compound, space group, method, average DOS within approximately ±0.4 eV of the Fermi level [states/eV per atom], largest local spin magnetic moment μ_spin [Bohr magnetons]
Mn2AsPO8, Amm2, DFT (LDA), 0.157, 3.874